Computed values

HSE06 predicts that monoclinic Bi$_{2}$CuO$_{6}$Ti (P2$_{1}$/c) has a computed least direct gap of 2.97 eV and a computed band gap with spin-orbit coupling of 2.90 eV. HSE06 predicts that triclinic Be$_{4}$K$_{10}$O$_{9}$ (P$\bar{1}$) has a computed least direct gap of 4.15 eV and a computed band gap with spin-orbit coupling of 4.06 eV. HSE06 predicts that Sr2BiNbO6 (P4mm) has a computed least direct gap of 3.39 eV, a computed band gap with spin-orbit coupling of 2.47 eV and a computed least direct gap with spin-orbit coupling of 2.55 eV. HSE06 gives orthorhombic NpO$_{5}$P (Pnma) a computed least direct gap of 3.31 eV. r2SCAN gives monoclinic F$_{6}$InSb (C2/m) a computed least direct gap of 3.98 eV and a computed band gap with spin-orbit coupling of 3.40 eV. HSE06 gives triclinic CuO$_{8}$TbW$_{2}$ (P$\bar{1}$) (remark: 4f levels left out) a computed least direct gap of 2.81 eV, a computed band gap with spin-orbit coupling of 2.70 eV and a computed least direct gap with spin-orbit coupling of 2.75 eV. HSE06 predicts that Ca4DyO(BO3)3 (Cm) (remark: 4f levels left out) has a computed least direct gap of 6.23 eV. HSE06 gives monoclinic O$_{4}$PbRbSb (P2$_{1}$/m) a computed least direct gap of 4.25 eV, a computed band gap with spin-orbit coupling of 4.12 eV and a computed least direct gap with spin-orbit coupling of 4.15 eV. HSE06 predicts that monoclinic Cl$_{6}$CrCsFe (C2) has a computed least direct gap of 2.72 eV. HSE06 gives monoclinic Cs$_{2}$O$_{4}$RbV (P2$_{1}$/m) a computed least direct gap of 5.50 eV and a computed band gap with spin-orbit coupling of 5.45 eV. r2SCAN+rVV10 gives triclinic C$_{14}$H$_{12}$CdN$_{4}$O$_{2}$S$_{2}$ (P$\bar{1}$) a computed least direct gap of 3.08 eV. HSE06 gives monoclinic Na$_{2}$NpSe$_{4}$Sn (P2/m) a computed least direct gap of 0.93 eV. r2SCAN predicts that cubic Ag$_{9}$GaSe$_{6}$ (P2$_{1}$3) has a computed least direct gap of 0.23 eV. HSE06 predicts that orthorhombic CaS$_{3}$U (Pnma) has a computed least direct gap of 2.02 eV. HSE06 gives KCmTe2 (R-3m) a computed least direct gap of 1.98 eV and a computed band gap with spin-orbit coupling of 1.72 eV. HSE06 predicts that triclinic Cl$_{6}$HgPuRb$_{2}$ (P$\bar{1}$) has a computed least direct gap of 1.28 eV.